Calculated properties

At the PBEsol + Boltzmann transport level, fcc Rh(111) with one adsorbed Al atom per cell (100 Å² surface cell) (remark: the same calculation in r2SCAN missed its lab check) shows a drift-momentum loss fraction 1 − p on electron scattering (specular = 0) of 0.720, a slope of film resistivity versus inverse thickness per surface, thick-film limit of 3.76 μΩ cm nm, a defect cross-section for diffuse scattering of 9.7 Å² and an added resistivity × thickness versus the clean surface, scaled to one defect per nm² of 0.51 μΩ cm nm.
According to PBEsol + spin-orbit coupling + Boltzmann transport, C-adsorbed PtSi(010) surface in the MnP structure, 1 C atom per cell (lateral cell area of 134 Å²) (remark: the same calculation in r2SCAN missed its lab check on pure metals) has a drift-momentum loss fraction 1 − p on electron scattering (specular = 0) of 0.746, an excess resistivity × film thickness per surface, thick-film limit, mean over current directions of 20.70 μΩ cm nm, a resistivity increase due to surface scattering times film thickness, per surface, for thick films carrying current along [100] of 21.22 μΩ cm nm, a resistivity increase due to surface scattering times film thickness, per surface, for thick films carrying current along [001] of 20.04 μΩ cm nm, a defect cross-section for diffuse scattering of 57.6 Å² and an added resistivity × thickness versus the clean surface, scaled to one defect per nm² of 15.98 μΩ cm nm.
At the PBEsol + Boltzmann transport level, bcc W(100) with a single Cl adatom per supercell (lateral cell area of 161 Å²) (remark: the same calculation in r2SCAN missed its lab check; the bare face reconstructs in this cell) shows a drift-momentum loss fraction 1 − p on electron scattering (specular = 0) of 0.569, a slope of film resistivity versus inverse thickness per surface, thick-film limit of 9.85 μΩ cm nm, a defect cross-section for diffuse scattering of 14.6 Å² and an added resistivity × thickness versus the clean surface, scaled to one defect per nm² of 2.52 μΩ cm nm.
According to LAK + Boltzmann transport, Al-terminated θ-CuAl2(100) with a flat, clean surface (surface termination: first layer 1.09 Å above second layer ((Al)), primitive in-plane cell) (remark: the same calculation in r2SCAN missed its lab check on pure metals; the bare face reconstructs in a wider cell) has a drift-momentum loss fraction 1 − p on electron scattering (specular = 0) of 0.334, an excess resistivity × film thickness per surface, thick-film limit, mean over current directions of 4.97 μΩ cm nm, a resistivity increase due to surface scattering times film thickness, per surface, for thick films carrying current along [001] of 3.48 μΩ cm nm, a resistivity increase due to surface scattering times film thickness, per surface, for thick films carrying current along [010] of 6.47 μΩ cm nm, a diffuse scattering fraction 1 - p before relaxation (0 for specular scattering) of 0.367 and a slope of film resistivity versus inverse thickness per surface, thick-film limit, if surface scattering were fully diffuse of 14.87 μΩ cm nm.
At the PBEsol + spin-orbit coupling + Boltzmann transport level, N/Ir(100) (fcc) with one N adatom per cell (lateral cell area of 118 Å²) (remark: the same calculation in r2SCAN missed its lab check) shows a drift-momentum loss fraction 1 − p on electron scattering (specular = 0) of 0.472, a slope of film resistivity versus inverse thickness per surface, thick-film limit of 3.63 μΩ cm nm, a defect cross-section for diffuse scattering of 24.0 Å² and an added resistivity × thickness versus the clean surface, scaled to one defect per nm² of 1.84 μΩ cm nm.
At the PBEsol + Boltzmann transport level, hcp Ru(10-10) roughened by a two-layer-high mound of about one monolayer of its own atoms (cut with its top layer 0.78 Å above the next, 92 Å² surface cell) (remark: the same calculation in r2SCAN missed its lab check) shows a drift-momentum loss fraction 1 − p on electron scattering (specular = 0) of 0.853, an excess resistivity × film thickness per surface, thick-film limit, mean over current directions of 5.79 μΩ cm nm, a resistivity increase due to surface scattering times film thickness, per surface, for thick films carrying current along [1-210] of 7.95 μΩ cm nm and a resistivity increase due to surface scattering times film thickness, per surface, for thick films carrying current along [0001] of 3.63 μΩ cm nm.
According to PBEsol + Boltzmann transport, (110) surface of CsCl-type RuAl after random deposition of 8.0 N atoms per nm² and annealing (mean of 2 realizations, slab cross-section 101 Å²) (remark: the same calculation in r2SCAN missed its lab check on pure metals) has a drift-momentum loss fraction 1 − p on electron scattering (specular = 0) of 0.757, an excess resistivity × film thickness per surface, thick-film limit, mean over current directions of 8.22 μΩ cm nm, a resistivity increase due to surface scattering times film thickness, per surface, for thick films carrying current along [001] of 4.63 μΩ cm nm and a resistivity increase due to surface scattering times film thickness, per surface, for thick films carrying current along [1-10] of 11.82 μΩ cm nm.
According to r²SCAN + Boltzmann transport, Al/Cu(100) (fcc) with one Al adatom per cell (lateral cell area of 102 Å²) (remark: this method missed its lab check) has a drift-momentum loss fraction 1 − p on electron scattering (specular = 0) of 0.338, a slope of film resistivity versus inverse thickness per surface, thick-film limit of 3.85 μΩ cm nm, a defect cross-section for diffuse scattering of 33.9 Å² and an added resistivity × thickness versus the clean surface, scaled to one defect per nm² of 3.87 μΩ cm nm.
At the r²SCAN + Boltzmann transport level, MnP-type PdSi(010) capped with a thin melt-quenched SiO2 layer (film areal density 39×10¹⁴ cm⁻², averaged over 2 structural models, A = 137 Å²) (remark: this method missed its lab check on pure metals; a learned potential made the layer) shows a drift-momentum loss fraction 1 − p on electron scattering (specular = 0) of 0.925, an excess resistivity × film thickness per surface, thick-film limit, mean over current directions of 21.25 μΩ cm nm, a resistivity increase due to surface scattering times film thickness, per surface, for thick films carrying current along [100] of 16.21 μΩ cm nm and a resistivity increase due to surface scattering times film thickness, per surface, for thick films carrying current along [001] of 26.30 μΩ cm nm.
At the LAK + Boltzmann transport level, Al-terminated CsCl-type NiAl(100) with 6.9 N atoms per nm², deposited at random and annealed (mean of 2 realizations, slab cross-section 131 Å²) (remark: the same calculation in r2SCAN missed its lab check on pure metals) shows a drift-momentum loss fraction 1 − p on electron scattering (specular = 0) of 0.800 and a slope of film resistivity versus inverse thickness per surface, thick-film limit of 9.03 μΩ cm nm.
At the PBEsol + Boltzmann transport level, the bare, flat (100) face of bcc molybdenum (smallest surface unit cell) (remark: the same calculation in r2SCAN missed its lab check; the bare face reconstructs in a wider cell) shows a drift-momentum loss fraction 1 − p on electron scattering (specular = 0) of 0.718, a slope of film resistivity versus inverse thickness per surface, thick-film limit of 8.80 μΩ cm nm, a diffuse scattering fraction 1 - p before relaxation (0 for specular scattering) of 0.651 and a slope of film resistivity versus inverse thickness per surface, thick-film limit, if surface scattering were fully diffuse of 12.25 μΩ cm nm.
At the LAK + Boltzmann transport level, Al-terminated L12 Al3Sc(100) with 15.7 O atoms per nm², deposited at random and annealed (mean of 2 realizations, slab cross-section 134 Å²) (remark: the same calculation in r2SCAN missed its lab check on pure metals) shows a drift-momentum loss fraction 1 − p on electron scattering (specular = 0) of 0.601 and a slope of film resistivity versus inverse thickness per surface, thick-film limit of 16.15 μΩ cm nm.
At the LAK + Boltzmann transport level, H/Al(100) (fcc) with one H adatom per cell (lateral cell area of 128 Å²) (remark: the same calculation in r2SCAN missed its lab check) shows a drift-momentum loss fraction 1 − p on electron scattering (specular = 0) of 0.169, a slope of film resistivity versus inverse thickness per surface, thick-film limit of 1.95 μΩ cm nm, a defect cross-section for diffuse scattering of 12.8 Å² and an added resistivity × thickness versus the clean surface, scaled to one defect per nm² of 1.49 μΩ cm nm.
According to r²SCAN + Boltzmann transport, Si-terminated C54 TiSi2(010) with a flat, clean surface (cut with its top layer 0.62 Å above the next (Si) layer, primitive surface cell, with a the shortest axis and c the longest) (remark: this method missed its lab check on pure metals) has a drift-momentum loss fraction 1 − p on electron scattering (specular = 0) of 0.180, an excess resistivity × film thickness per surface, thick-film limit, mean over current directions of 3.49 μΩ cm nm, a resistivity increase due to surface scattering times film thickness, per surface, for thick films carrying current along [100] of 1.51 μΩ cm nm, a resistivity increase due to surface scattering times film thickness, per surface, for thick films carrying current along [001] of 5.47 μΩ cm nm, a diffuse scattering fraction 1 - p before relaxation (0 for specular scattering) of 0.143 and a slope of film resistivity versus inverse thickness per surface, thick-film limit, if surface scattering were fully diffuse of 19.35 μΩ cm nm.
According to PBEsol + Boltzmann transport, (110) surface of CsCl-type RhAl after random deposition of 8.0 O atoms per nm² and annealing (mean of 2 realizations, slab cross-section 100 Å²) (remark: the same calculation in r2SCAN missed its lab check on pure metals; a wider cell would probably scatter more) has a drift-momentum loss fraction 1 − p on electron scattering (specular = 0) of 0.513, an excess resistivity × film thickness per surface, thick-film limit, mean over current directions of 14.22 μΩ cm nm, a resistivity increase due to surface scattering times film thickness, per surface, for thick films carrying current along [001] of 18.35 μΩ cm nm and a resistivity increase due to surface scattering times film thickness, per surface, for thick films carrying current along [1-10] of 10.09 μΩ cm nm.
According to PBEsol + Boltzmann transport, fluorite PtAl2(110) roughened by a half-monolayer strip of its own atoms between two straight steps (distance between step edges ≈ 11.8 Å, surface repeat unit of 99 Å²) (remark: the same calculation in r2SCAN missed its lab check on pure metals) has a drift-momentum loss fraction 1 − p on electron scattering (specular = 0) of 0.610, an excess resistivity × film thickness per surface, thick-film limit, mean over current directions of 8.84 μΩ cm nm, a Δρ·d per surface (thick-film limit, current along [1-10], parallel to the steps) of 5.99 μΩ cm nm and a thick-film resistivity increase times thickness per surface for current along [001], perpendicular to the steps of 11.71 μΩ cm nm.